First-principles data

r²SCAN+rVV10 gives a ferroelectric o-phase (Pca21) Hf0.5Zr0.5O2 (001) layer between two grounded W (110) contacts (8 cation planes thick, ordered alloy, bcc W strained to fit the film, abrupt single-domain model, polarization counted from cubic fluorite, with 1/2 N added for each outermost cation at its top interface, polarized toward the top interface, at the interface that the polarization points away from) (remark: not checked against measurements) an areal density of contacts from the film's O to the electrode's W of 18.9 per nm², a shortest length of contacts from the film's O to the electrode's W of 2.06 Å, a mean length of contacts from the film's O to the electrode's W of 2.18 Å, an areal density of contacts from the film's Zr to the electrode's W of 13.9 per nm², a shortest length of contacts from the film's Zr to the electrode's W of 2.94 Å and a mean length of contacts from the film's Zr to the electrode's W of 3.42 Å.